| Compound | Symmetry | Functional | Result |
|---|---|---|---|
| MgHg2S3 | Imm2 | r2SCAN+rVV10 | crystallographic density Dx 5.90 g/cm^3; E_compound − E_competing phases 54 meV atom⁻¹; cohesive energy of the solid 2.76 eV atom⁻¹ |
| ScNiCu | I4mm | r2SCAN | crystallographic density Dx 6.49 g/cm^3; cohesive energy of the solid 4.44 eV atom⁻¹; Fermi-level density of states 0.704 per eV per atom |